Calculated properties

According to hybrid DFT (HSE06), the (100) surface plane of orthorhombic LaScO3 (2 O termination above LaO, from the bulk band edges) has an electron affinity χ of 1.04 eV.